Calculated properties

Calculations on Po3TeSe8 (space group No. 5) with r2SCAN meta-GGA (remark: doubtful: it includes the strain energy of another functional's geometry) yield a mixing energy relative to TeSe2 and PoSe2 in the C2 structure of 4.904 meV atom⁻¹.